{"formula": "IrNiGeSi", "sg": "Pmc21", "xc": "rev-vdW-DF2", "remark": "doubtful: it includes the strain energy of another functional's geometry", "formation energy per atom [eV per atom]": -0.5}
{"formula": "VCoCuAl", "sg": "P4mm", "xc": "PBE", "D(E) averaged from about 0.2 eV below to about 0.2 eV above EF [states/eV per atom]": 0.834, "mean magnitude of the group velocity on the Fermi surface [10⁵ m/s]": 2.337, "DOS spin polarization near EF [%]": -8.45, "largest single-site spin moment (m_max) [μB]": 0.456}